Calculations on La2ScInO6 (R-3) with CAM-B3LYP yield a calculated bandgap energy of 9.23 eV.
Calculations on SrNiSi<sub>2</sub> (R3m, #160) with SevenNet-0 (machine-learned potential) yield a K<sub>0</sub> of 70 GPa.
With PET-MAD-S 1.6 (machine-learned potential), we obtain for AgHg<sub>2</sub>InTe<sub>3</sub>Se (Cm, #8) a transverse sound velocity v<sub>t</sub> of the polycrystalline aggregate of 1.292 km/s and a Debye temperature (elastic) of 134.9 K.
With DFT (PBEsol), we obtain for NbNi2Si2 (I4/mmm) (on the lattice of ZrNi2Si2) a density of states N(E) averaged over approximately E<sub>F</sub> ± 0.2 eV of 0.563 states/eV per atom.
Calculations on RbMg<sub>4</sub>P<sub>2</sub>As (P4/mmm, #123) with DFT (PBEsol) yield a volume per atom of 24.6 Å^3/atom.
With DFT (r2SCAN), we obtain for CoGe<sub>2</sub> (Cmce, #64) (+1.5% biaxial strain in the (001) plane, other dimensions held) a lowest Γ-point phonon frequency excluding acoustic modes (imaginary reported as negative) of 110.8 1/cm.
With rev-vdW-DF2, we obtain for 1T-TaSe2 (P-3m1) (-1% uniaxial strain along [1-100]) a density of states N(E) averaged over approximately E<sub>F</sub> ± 0.2 eV of 0.518 states/eV per atom, an average Fermi velocity of 5.241 10⁵ m/s, a strain energy of 0.916 meV per atom and a stress along the uniaxial loading direction (positive for tension) of -1.333 GPa.
Calculations on rocksalt NaCl (+1.6% biaxial strain in the (110) plane) with GW (G₀W₀@LDA) yield a calculated bandgap energy of 7.96 eV. Measurements on unstrained NaCl (rocksalt, Fm-3m) find a band gap of 8.4 eV (80 K, direct, Γ15(3/2)-Γ1 interband threshold, optical absorption).
With HISS, we obtain for Sr2CdBi2 (Cmc21) a volume per atom of 35.7 Å^3/atom.
Calculations on Ca2La4CoNi3 (Cm) (-2% biaxial strain in the (001) plane) with hybrid DFT (HSE06) yield a calculated bandgap energy of 0.00 eV.
With BEEF-vdW, we obtain for Ba2SrLa4O9 (R3) a m<sub>e</sub>* of 0.65 m_e.
With DFT (PBEsol), we obtain for rhombohedral CdSnO<sub>3</sub> (remark: doubtful) a total (electronic + ionic) dielectric constant of 12.8.
Calculations on ScZrLiZn (P4mm) with PBEsol+SOC yield a calculated bandgap energy of 0.00 eV.
Calculations on zincblende BN (+1.6% biaxial strain in the (110) plane) with DD-r²SCANH yield a calculated bandgap energy of 6.42 eV. As measured, unstrained BN (cubic (zincblende), F-43m) has a band gap of 6.0 eV (indirect).
Calculations on TaO (R-3m, #166) (at 8 GPa) with DFT (PBEsol) yield a calculated bandgap energy of 0.00 eV.
With DFT (PBEsol), we obtain for Cu<sub>3</sub>TaSSe<sub>3</sub> (R3m, #160) a lowest Γ-point phonon frequency excluding acoustic modes (imaginary reported as negative) of 75.65 1/cm, a mean phonon thermal conductivity κ<sub>ph</sub> at a temperature of 300 K of 5.622 W/m-K, an in-plane (⊥ c) lattice thermal conductivity at room temperature of 5.599 W/m-K, a c-axis lattice thermal conductivity at room temperature of 5.668 W/m-K and an isotropic average of the lattice thermal conductivity tensor at room temperature in the absence of isotopic disorder of 5.684 W/m-K.
Calculations on Ga<sub>2</sub>AlBN<sub>4</sub> (P-42m, #111) with DFT (PBEsol) (remark: without LO-TO splitting) yield a highest-frequency Γ mode without LO–TO splitting of 752 1/cm.
Calculations on HfAlSi (P-62m, #189) with DFT (r2SCAN) yield an electrical resistivity at 300 K of 58.1 uOhm cm.
With SevenNet-l3i5 (machine-learned potential), we obtain for SrCaRhGa (R3m, #160) a volume per atom of 32.4 Å^3/atom.
With DFT (PBEsol), we obtain for Ir<sub>2</sub>Cu<sub>2</sub>Pt (C2/m, #12) (remark: doubtful: it relaxed to a cell whose proportions differ from the given one's by over 8%) a volume per atom of 13.4 Å^3/atom.
Calculations on TaNbN<sub>2</sub> (P-62m, #189) with PET-OMAD-S (machine-learned potential) yield an isotropic shear modulus μ (Hill approximation) of 195.6 GPa, an E<sub>VRH</sub> of 484.1 GPa, a C<sub>11</sub> of 539.7 GPa, a C<sub>12</sub> of 180.3 GPa, a C<sub>13</sub> of 159.6 GPa and a C<sub>33</sub> of 703.3 GPa.
Calculations on Ta<sub>3</sub>Cr<sub>2</sub>MoCo<sub>3</sub>Pt<sub>3</sub> (P-1, #2) with DFT (PBEsol) yield a mean Cr–neighbor distance (12 nearest neighbors) of 2.677 Å.
Calculations on Mg<sub>3</sub>InGe<sub>8</sub> (R-3m, #166) with DFT (PBEsol) yield a C<sub>33</sub> of 88.63 GPa, a C<sub>44</sub> of 19.99 GPa, a Voigt-Reuss-Hill Poisson ratio ν<sub>VRH</sub> of 0.288, a polycrystalline longitudinal sound velocity of 4.255 km/s, a transverse sound velocity v<sub>t</sub> of the polycrystalline aggregate of 2.323 km/s and a Debye temperature (elastic) of 277.9 K.
Calculations on ScPtRhZn (I-4m2, #119) with DFT (r2SCAN) yield a D<sub>calc</sub> of 11.17 g/cm^3, a ⟨d<sub>NN</sub>⟩ of 2.702 Å, a cell parameter a of 4.419 Å, a unit-cell edge length c of 6.219 Å and a mean bond length between the Rh site and its 12 nearest neighbours of 2.840 Å.
With hybrid DFT (HSE06), we obtain for Mg<sub>2</sub>CdZn<sub>3</sub>Te<sub>6</sub> (P3m1, #156) a calculated bandgap energy of 0.00 eV.
Calculations on Y<sub>3</sub>PdMg<sub>2</sub> (P4/mmm, #123) with PET-OMat-S (machine-learned potential) yield a K<sub>0</sub> of 50 GPa.
With DFT (PBEsol), we obtain for AgGa<sub>2</sub>Ge (P4/mmm, #123) a D<sub>calc</sub> of 7.537 g/cm^3, a ⟨d<sub>NN</sub>⟩ of 2.878 Å, a cell parameter a of 4.280 Å, a unit-cell edge length c of 3.848 Å and a mean bond length between the Ag site and its 12 nearest neighbours of 2.927 Å.
With DFT (r2SCAN), we obtain for Zr<sub>2</sub>RuRh (Fm-3m, #225) a density of states N(E) averaged over approximately E<sub>F</sub> ± 0.2 eV of 0.760 states/eV per atom, an average Fermi velocity of 4.210 10⁵ m/s, an isotropic shear modulus μ (Hill approximation) of 43.82 GPa, an E<sub>VRH</sub> of 121.8 GPa, a C<sub>11</sub> of 224.2 GPa and a C<sub>12</sub> of 163.9 GPa.
Calculations on stannite Cu<sub>2</sub>CdSiTe<sub>4</sub> (+3% biaxial strain in the (110) plane) with DFT (LDA) yield a strain energy of 15.74 meV per atom and an average in-plane stress (σ<sub>xx</sub> + σ<sub>yy</sub>)/2 (tensile > 0) of 3.023 GPa.
With DFT (r2SCAN), we obtain for SrAl<sub>2</sub>Ga<sub>2</sub>S<sub>7</sub> (P-1, #2) an E<sub>form</sub> of -1.31 eV/atom.
With DFT (r2SCAN), we obtain for Pb₃Zn₂SeSTe₃ (Cm) an E<sub>form</sub> of -0.50 eV/atom.
With HSE06+BSE, we obtain for coesite (SiO<sub>2</sub>) (C2/c, #15) (+1% biaxial strain in the (010) plane, other dimensions held) a lowest direct exciton binding energy of 1.007 eV and a refractive index n at 589 nm with electron-hole interaction of 1.642. In experiments on unstrained SiO2 (coesite, C2/c), the refractive index is 1.595 (at 589 nm, mean index, natural mineral). In experiments on unstrained SiO2 (α-quartz, P3121), the exciton binding energy is 0.6 eV (single crystal, approximate, absorption edge minus first exciton peak).